Calculated properties

MgCaTeSO₈ (P3m1, no. 156) | DFT-HSE06 (remark: doubtful: it includes the strain energy of another functional's geometry) | E_mix (ref. CaMgS₂O₈ and CaMgTe₂O₈, both P-3m1): 54.48 meV/atom